formula	space group	case	theory	remark	result
amorphous SiO2 with 4.1 F per nm²	-	ligand transfer F* + AlH(CH3)2 → H* + AlF(CH3)2, which hands H to a top Si atom (originally bonded to 3 O and 1 F), 1.45 nm² cell	RPBE//r2SCAN+rVV10	not checked against measurements; one patch of a glass that a learned potential made; the surface is metastable, as it has a lower form	reactant adsorption energy before reaction (negative means binding) 0.05 eV; energy of the separated products relative to the separated reactants -0.60 eV; energy of the adsorbed product state with respect to the separated reactants -0.43 eV; E<sub>des</sub> of the gaseous product -0.18 eV
gaseous Ti(NH2)2(NMe2)2	-	name: diamidobis(dimethylamido)titanium	G0W0@ωB97X-D3(BJ)//ωB97X-D3(BJ)	not checked against measurements	binding energy of the occupied level numbered 7 from the HOMO, degenerate sets counted once 12.4 eV; binding energy of the occupied level numbered 8 from the HOMO, degenerate sets counted once 12.9 eV; binding energy of the occupied level numbered 9 from the HOMO, degenerate sets counted once 13.7 eV; binding energy of the occupied level numbered 10 from the HOMO, degenerate sets counted once 14.9 eV; binding energy of the occupied level numbered 11 from the HOMO, degenerate sets counted once 15.2 eV; binding energy of the occupied level numbered 12 from the HOMO, degenerate sets counted once 15.5 eV
a-In–Ga–Zn–O with cation ratio In:Ga:Zn = 3:1:1	-	O atom (bonded to 4 In; 3.91 Å from the defect) at interstitial H (charge -1; as H on metal; nearest metals In at 1.8 Å, In at 2.2 Å, In at 2.8 Å, Ga at 3.6 Å and In at 3.6 Å)	LAK on r2SCAN geometries	such values missed their lab check; a learned potential made the glass; the structure isn't a minimum in HSE06; usually not the lowest form at this charge; includes a lasting rearrangement of the glass	¹⁷O quadrupole coupling constant (C_Q) 2.97 MHz
AlV<sub>2</sub>C	P6<sub>3</sub>/mmc	Sn diffusion via vacancies, substituting for Al, as a complex with a vacant Al site	r2SCAN meta-GGA	this method missed its lab check; diffusion in real samples may be far faster	activation energy of diffusion with equilibrium vacancies, referenced to bulk Al 3.45 eV
Si	Fd-3m	interstitial Na at the perfect screw dislocation, Burgers vector 1/2⟨110⟩, line along ⟨110⟩, core structure: glide set, reconstructed with a double period, one defect per 15.4 Å of line	dielectric-dependent r2SCAN hybrid on r2SCAN geometries	the same calculation in r2SCAN missed its lab check; the clean core has a lower form, which was corrected for	binding energy to the dislocation in charge state +1 (positive = attractive) 1.37 eV
bare rutile SnO<sub>2</sub>(110)	-	ordered monolayer of the carboxylic acid C7HF5O2 (R-COOH → RCOO* + H*, R = pentafluorophenyl, H* on a surface anion), Γ = 1.86 molecules nm⁻², 2/cell	optB88-vdW on rev-vdW-DF2 geometries	this kind of calculation missed its lab check; sensitive to the slab's thickness; such changes were mostly too negative	work function shift ΔΦ on coating (vacuum-level step, excluding band bending) -1.05 eV
initially bare MgO(100), with O replaced by 2 F at 11.4 per nm²	-	recoil ejection of MgF from the surface, outward normal recoil on the MgF moiety as a whole, bridging ligands shared with neighbours included, surface coordination 4 Mg-F/1 F-Mg, Mg 0.45 Å down from the highest atom, 1.41 nm² surface cell, 0 K, 13.8 eV, one trajectory	r2SCAN molecular dynamics	-	MgF kinetic energy perpendicular to the surface at 60.04 fs 3.44 eV; MgF kinetic energy perpendicular to the surface at 74.71 fs 2.37 eV; MgF kinetic energy perpendicular to the surface at 90.9 fs 1.68 eV; MgF kinetic energy perpendicular to the surface at 110.11 fs 1.33 eV
a shorted capacitor of polar (Pca21) Hf0.5Zr0.5O2 (001) between W(110) electrodes	-	8 cation planes thick, ordered alloy, bcc W strained to fit the film, abrupt single-domain model, polarization counted from cubic fluorite, with 1/2 F added for each outermost cation at its top interface, polarized toward the top interface	LDA on r2SCAN+rVV10 geometries	not checked against measurements	electric field in the film perpendicular to the interfaces (positive in the polarisation direction) 2.9 MV/cm
Si-H bond cleavage in SiH(CH<sub>3</sub>)<sub>2</sub>-H, a cluster model of H-rich SiC or SiCO, by aqueous OH⁻	-	with 3 extra explicit water molecules and 1 M etchant, via an associative route	ωB97M-V/SMD//B3LYP-D4	this method missed its lab check	electronic energy change on forming the reactant complex from the isolated reactants -19.0 kJ/mol; electronic energy of the first saddle point (Si–O bond formation) measured from the separated reactants 8.8 kJ/mol; relative electronic energy of the first intermediate (adduct, separated reactants = 0) 0.8 kJ/mol; ΔE<sub>elec</sub> of the Si–H bond-breaking transition state TS2 vs. separated reactants 19.3 kJ/mol; E<sub>elec</sub> rel. to isolated reactants (2nd intermediate, bond broken, new group on centre) -14.9 kJ/mol; electronic energy of the third saddle point (H transfer) relative to the separated-reactant limit -10.5 kJ/mol
rearranged form of amorphous Si3N4 with NH2 and NH, then modified (added HF: 3.4 per nm²)	-	recoil ejection of Si from the surface, kick along the outward normal to the Si atom and not to its ligands, which has 3 Si-N and 1 Si-F bonds to the surface or its ligands and lies 2.02 Å below the highest atom, 1.16 nm² cell at 0 K	r2SCAN meta-GGA	a learned potential made the glass	mean length of its Si-N bonds to the surface or its ligands (before the kick) 1.7 Å; length of its Si-F bond to the surface or its ligands (before the kick) 1.60 Å; QTAIM charge of the kicked Si atom prior to the kick 3.14 e; mean Bader charge on the bonded F neighbors before the kick -0.86 e; mean Bader charge on the bonded N neighbors before the kick -2.00 e
HfAl<sub>3</sub>	I4/mmm	freestanding nanowire (growth direction [001], diameter 0.44 nm), Al3Ti-type (D022), 8 atoms per axial period, composition Al<sub>6</sub>Hf<sub>2</sub>	r2SCAN meta-GGA	-	proportion of bulk bonds up to 3.33 Å long missing from the unrelaxed as-cut structure 58 %; undercoordinated atom fraction (as cut, before relaxation) 100 %
gaseous TiCl4(AsH3)	-	name: (arsine)tetrachlorotitanium	binary-encounter-Bethe (BEB) theory on G0W0 levels//ωB97X-D3(BJ)	not checked against measurements	σ<sub>ion</sub> (total, electron impact, 100 eV) 21.4 Å²; σ<sub>ion</sub> (total, electron impact, 200 eV) 16.4 Å²; σ<sub>ion</sub> (total, electron impact, 500 eV) 9.39 Å²; σ<sub>ion</sub> (total, electron impact, 1000 eV) 5.62 Å²